First-principles data

Formula & Symmetry & System & Functional & EA [eV] \\
\hline
KCsBr2 (11-20) & R-3m, No. 166 & 7.5 Å film & DFT (PBE) & 1.70 \\
Si-I (001) & - & 16.3 Å film, hydrogen-capped & r2SCAN meta-GGA & 3.89 \\
TiHfO4 (100) & I-4m2, No. 119 & 3.9 Å film & HSE06 hybrid DFT & 2.89 \\
WTiO5 (100) & Pmn2_1, No. 31 & 9.4 Å film & r2SCAN meta-GGA & 5.34 \\